Computed values

monoclinic HfO2 (P21/c), Ba on Hf's site, net spin 1 μB at charge -1 and 0 μB at charge -2; DD-r2SCAN (remark: one charge is never the lowest (negative U)); (−1/−2) double acceptor level above the valence band 2.01 eV; (−1/−2) double acceptor level below the conduction band 4.57 eV
Sc adatom defect in free-standing monolayer WSe₂ (2H phase); rev-vdW-DF2 (remark: such values missed their lab check); (+2/+1) double donor level above the valence band -0.22 eV; (+2/+1) double donor level below the conduction band 1.82 eV; absolute (+2/+1) transition level (vacuum level = 0) -5.53 eV
N on Te's site in free-standing monolayer 2H-WTe2; r2SCAN+rVV10 + SOC (remark: such values missed their lab check); (0/−1) acceptor level above the valence band 0.29 eV; (0/−1) acceptor level below the conduction band 0.57 eV; absolute (0/-1) transition level (vacuum level = 0) -4.30 eV
h-BN (P6₃/mmc), Crᵢ; HSE06 hybrid DFT (remark: a lower state may be missing; less sure for a partly filled d or f shell; the host's gap may be too narrow; this method missed its lab check); (+2/+1) double donor level above the valence band 1.49 eV; (+2/+1) double donor level below the conduction band 4.03 eV; (+1/0) donor level above the valence band 3.87 eV; (+1/0) donor level below the conduction band 1.64 eV; (0/−1) acceptor level above the valence band 5.39 eV; (0/−1) acceptor level below the conduction band 0.12 eV